Computed values

Formula, Symmetry, Case, Theory, Formation energy with Fermi level at valence band top (charge 0) [eV]
AgYSe₂, P2₁2₁2₁, "Ho(Y), in the growth regime where the defect forms most readily", r²SCAN with HSE06 band edges, 0.10